## a bilayer of H-MoSTe (Te-Mo-S from the bottom) on WSe2 in AbA CbC stacking, sites lettered from the bottom, anions in capitals, strained to a common lattice
rev-vdW-DF2 results
remark: not checked against measurements; sensitive to the choice of valence shells
total energy minus that of the AbA BaB stacking sequence: 39.13 meV per unit cell
interlayer distance between facing atomic planes: 3.539 angstrom

## Si(111), with one H on each top Si atom, ordered monolayer of the alkene C10H20 (Si-H* + R-CH=CH2 → Si-CH2CH2R*, R = octyl), 3.13 molecules per nm², 2 per cell
rev-vdW-DF2 results
remark: this kind of calculation missed its lab check; such changes were mostly too negative
coating-induced vacuum level shift without band bending: -0.68 eV

## isolated neutral Na–Ir atom pair, lowest state found, head-on (180° c.m. scattering), c.m. energies
scalar-relativistic MP2 results
remark: not checked against measurements
r_min(E = 300 eV): 0.758 angstrom
r_min(E = 1000 eV): 0.536 angstrom

## electron-induced heterolytic cleavage SOCl2 → SCl2⁺ + O⁻ in the gas phase
r2SCAN-D4//ωB97X-D3(BJ) results
remark: not checked against measurements
reaction threshold energy from thermochemistry at 0 K: 12.38 eV

## gas-phase dissociative ionization e⁻ + C3H6 → allyl + H⁺ + 2 e⁻, parent molecule: propene, allyl: allyl radical
ωB97M-V//ωB97X-D3(BJ) results
reaction threshold energy from thermochemistry at 0 K: 17.15 eV

## reaction TiF4* + Si* → TiF3* + SiF* on Si-terminated C54-TiSi2(111)
rev-vdW-DF2 results
remark: this method puts whole depositions too far uphill; the surface itself rearranges
reaction energy at infinite separation of the adsorbed species: -0.29 eV

## wurtzite ZnO with Mg on 50% of the cation sites, with the dopants filling adjacent basal planes in turn, stress-free, Zn24Mg24O48 cell
r2SCAN+rVV10 results
density: 4.310 g/cm3
effective IR-active phonon frequency for E ⊥ c: 456 1/cm
effective polar phonon frequency along the c axis: 428 1/cm

## diamond-cubic Ge, interstitial Fe (Fe_i)
r2SCAN results
net atomic charge of Fe from Bader analysis, defect charge state +1: 0.49 e
net atomic charge of Fe from Bader analysis, defect charge state 0: 0.33 e

## CH2C(O)CHC(C)O adsorbed on Mo(111)
optB88-vdW//rev-vdW-DF2 results
remark: the same calculation in rev-vdW-DF2 missed its lab check
formation energy w.r.t. CH4(g) + H2O(g) + H2(g): 3.06 eV

## butanal adsorbed on β-Si3N4(0001) with 6.0 NH2 and 6.0 NH per nm², associative (non-dissociative) adsorption at 0.67 nm⁻²
rev-vdW-DF2//r2SCAN+rVV10 results
remark: not checked against measurements; at best metastable, as a reacted form is lower in r2SCAN+rVV10
adsorption energy (negative if bound): -0.45 eV

## second transition state in the aqueous cleavage of the Si-N bond of Si(OSiH3)2(NH2)-NHSiH3 (a cluster model of silicon oxynitride) by H3PO4, 3 further explicit waters, etchant at 1 mol/L, associative path; at this point: 2 H transfers
B3LYP-D4/C-PCM results
d(Si–N) for the bond to the leaving group: 1.796 angstrom
imaginary frequency (absolute value): 925 1/cm

## zinc-blende AlAs (F-43m), interstitial B
HSE06 results
remark: a lower state may be missing; the guest may have taken a host atom's site; this method missed its lab check
q_max (stable charge states): 3 e

## clean copper (111) surface, reaction [C2H3O2]* + HfI4 → I* + [C2H3O2]HfI3* at a full inhibitor layer of acetic acid (bound by AcOH → C2H3O2* + ½ H2; 6.7 per nm²), slab cell with a surface area of 1.48 nm²
rev-vdW-DF2//r2SCAN+rVV10 results
remark: not checked against measurements; a product has no bond to the surface, and might desorb
reaction energy to the adsorbed products, relative to the separated reactants: -1.56 eV

## t-phase HfO2 (P42/nmc) doped with 6.25% Sc (cation-site basis) and 3.12% F (anion-site basis), relaxed lattice parameters and positions (zero stress), one Hf30Sc2O62F2 SQS, no configurational averaging
r2SCAN results
remark: the same calculation in r2SCAN+rVV10 missed its lab check
energy difference from the polar Pca2_1 phase, E − E(Pca2_1): 78.6 meV per formula unit

## α-cristobalite SiO2 (101) with silanol number α_OH = 4.9 nm⁻² (single silanols), surface O atom (bonded to H and Si, and to Ru of the adsorbate; level with the adsorbate-free surface's top heavy atom) beside the adsorbed product of the step O-H* + Ru(EtCp)(dmpd) → O-Ru(EtCp)* + Hdmpd (dmpd = 2,4-dimethylpentadienyl), coverage 0.61 × 10¹⁴ cm⁻²
PBEsol ΔSCF on r2SCAN+rVV10 geometries results
remark: its lab check passed, but had no case like this; the product may have lower forms
BE(O 1s) relative to E_vac of the surface prior to adsorption (single-line experimental calibration): 539.14 eV
XPS chemical shift of O 1s from the substrate component: 1.20 eV

## single Ti adatom at a square-microfacet (A-type) step on the Ni(111) surface
transition-state theory on r2SCAN+rVV10 with RPBE's prefactor results
remark: this method missed its lab check on barriers
step-edge diffusion hop rate per path along the lower side of the step at 25 °C: 2.1e+08 s⁻¹
step-edge diffusion hop rate per path along the lower side of the step at 100 °C: 1.5e+09 s⁻¹
step-edge diffusion hop rate per path along the lower side of the step at 250 °C: 1.4e+10 s⁻¹
step-edge diffusion hop rate per path along the lower side of the step at 400 °C: 4.9e+10 s⁻¹

## one Al atom on free-standing pristine monolayer h-BN, at 2% biaxial tension
HSE06+rVV10 on r2SCAN+rVV10 geometries results
remark: not checked against measurements
permeation barrier across the sheet, referenced to the landing site: 5.82 eV

## organosilicate glass (SiCOH) with two methyl groups to three Si (modelled as Si27C18O45H54), reaction Si-CH3 + H2O → Si-OH + CH4 of one molecule with one Si-CH3 bond, at one 1.83 Å bond picked as typical, with the attacked Si bonded to 3 O and 1 C, and the leaving C to 3 H and 1 Si at angles of 108°, 111° and 113° to the bond, at the transition state
r2SCAN+rVV10 results
remark: the glass is a bond-switching model
imag. freq. (rest of host fixed): 1044 1/cm
interatomic distance from the attacked Si center to the leaving-group C: 2.13 angstrom
d(Si–O) between the attacked atom and the O from the molecule: 1.81 angstrom
internuclear distance r from the transferred H to the O of the attacking molecule: 1.29 angstrom
leaving C–transferred H separation: 1.31 angstrom

## amorphous indium gallium zinc oxide with an atomic ratio of In:Ga:Zn = 4:1:1, In atom (bonded to 6 O at 2.07 to 2.38 Å), melt-quench model no. 3, without defects
r2SCAN results
remark: such values missed their lab check, which had only other elements; a learned potential made the glass
¹¹⁵In nuclear quadrupole coupling constant (C_Q): 205 MHz
quadrupole asymmetry parameter η: 0.85

## rhombohedral LaAlO3 (R-3c), N on O's site, charge -1, atom: Al with 1 N at 1.90 Å and 5 O at 1.92 to 1.93 Å, 1.9 Å from the defect
r2SCAN results
QTAIM atomic charge of Al in the ground state: 2.50 e
Bader charge difference Δq of Al (defective minus pristine crystal): -0.02 e

## clean tungsten (110) surface, reaction [C8H18O3P]* + Mo(CO)6 → [C8H18O3P]Mo(CO)5* + CO at a full inhibitor layer of octylphosphonic acid (bound by OctPO3H2 → PC8H18O3* + ½ H2; 5.4 per nm²), less one molecule per cell,, 1.48 nm² periodic slab, gas held at 10 Pa
transition-state theory on r2SCAN+rVV10 results
remark: not checked against measurements; from a constrained structure, not a true saddle; the final products' energy is unknown; the reference layer relaxed to a lower form; with estimated vibrations
common logarithm of the net per-site reaction rate in s⁻¹ at 150 °C, competition from other reactions ignored: -57.9
common logarithm of the net per-site reaction rate in s⁻¹ at 250 °C, competition from other reactions ignored: -47.3
common logarithm of the net per-site reaction rate in s⁻¹ at 350 °C, competition from other reactions ignored: -40.1

## the intermediate in the aqueous oxidation of the Si-Ge bond of Si(GeH3)F2-GeH3 (a cluster model of SiGe) by H2O2, 3 further explicit waters, etchant at 1 mol/L, multistep oxidation; at this point: adduct
ωB97M-V/SMD//B3LYP-D4 results
Wiberg bond index of the Si–Ge bond to the leaving group: 0.88
intrinsic atomic orbital (IAO) charge on the Si center: 1.24 e
q_IAO(leaving Ge): 0.14 e
bond order (Wiberg) of the new Si–O linkage: 0.48

## isolated neutral Cu–Sb atom pair, lowest electronic state found, relative to the separated-atom limit
scalar-relativistic Hartree-Fock results
remark: not checked against measurements
interaction potential at an internuclear distance of 0.3 Å: 9129.9 eV
interaction potential at an internuclear distance of 0.35 Å: 6130.8 eV
interaction potential at an internuclear distance of 0.4 Å: 4299.0 eV
interaction potential at an internuclear distance of 0.45 Å: 3076.0 eV
interaction potential at an internuclear distance of 0.5 Å: 2188.0 eV
interaction potential at an internuclear distance of 0.6 Å: 1174.6 eV

## bare TiN(100), (benzene)(1,3-cyclohexadiene)ruthenium adsorbed on a full inhibitor layer of acetylacetone (enol) (bound by Hacac → C5H7O2* + ½ H2; 3.4 per nm²), less one molecule per cell,, 1.78 nm² cell
r2SCAN+rVV10 results
remark: not checked against measurements; its electronic state is in doubt
energy change on adsorption of the intact molecule (negative if bound): -0.62 eV

## Cu_Pt defect in a free-standing 1T-PtSe2 monolayer
HSE06 results
remark: a charge is only barely stable
upper end of the range of stable charges: 1 e
lowest accessible stable charge state q: -1 e

## amorphous indium gallium zinc oxide with an atomic ratio of In:Ga:Zn = 1:1:4, O atom (bonded to 3 In and 1 Ga at 2.09 to 2.29 Å), melt-quench model no. 1, without defects
HSE06 on r2SCAN geometries results
remark: such values missed their lab check; a learned potential made the glass
oxygen-17 quadrupolar coupling C_Q: -1.89 MHz

## 4H-SiC (P63mc), Cl on C's site next to a vacancy of C, on the quasi-cubic site of C and the quasi-cubic site of C, net spin 0 μB at charge +3 and 1 μB at charge +2, in a metastable form at charge +3
HISS results
generalized coordinate change ΔQ, charge states +3/+2: 1.85 amu^½ Å
largest atomic displacement between the +3 and +2 charge states: 0.26 angstrom

## the gas-phase reaction VO(OEt)3 → VO(OEt)2 + OEt
ωB97M-V//PBE0-D3(BJ) results
remark: not checked against measurements; unsure, as CCSD(T) disagrees
bond dissociation enthalpy, ΔH_298: 330.7 kJ/mol
Gibbs free energy of reaction at 298 K and 1 bar: 274 kJ/mol
Gibbs free energy of reaction at 500 K and 1 bar: 234 kJ/mol
Gibbs free energy of reaction at 700 K and 1 bar: 194 kJ/mol

## polar orthorhombic (Pca21) Hf0.5Zr0.5O2 with Se on 3.12% of the anion sites, zero stress, single Hf16Zr16O62Se2 SQS, single domain, axis 1 ∥ long axis, axis 3 ∥ P (fluorite reference)
r2SCAN+rVV10 results
remark: not checked against measurements
piezoelectric modulus e33: -1.67 C m⁻²
piezoelectric modulus e31: -1.34 C m⁻²
piezoelectric modulus e32: -1.95 C m⁻²
piezoelectric modulus e15: -0.25 C m⁻²
piezoelectric modulus e24: 0.55 C m⁻²

## gaseous InH2Br, name: bromodihydridoindium
ωB97M-V without VV10//ωB97X-D3(BJ) results
remark: not checked against measurements
electronic contribution to the mean static polarizability: 8.95 Å³

## In-Zn-O in the amorphous phase (In:Zn at. ratio 1:1), Zn atom (bonded to 4 O at 1.90 to 2.03 Å), melt-quench model no. 2, without defects
HSE06 on r2SCAN geometries results
remark: such values missed their lab check; a learned potential made the glass
⁶⁷Zn NMR quadrupolar coupling parameter C_Q: 15.0 MHz

## Rh (Fm-3m), Cd substituting for Rh at the unstable stacking fault for 1/6[11-2] slip on (111)
r2SCAN results
remark: not checked against measurements
ΔE_seg (site adjacent to the fault plane, nearest position, negative = segregation favored): -0.203 eV
Δγ per 1% of sites (dilute random solution estimate): -9.1 mJ/m²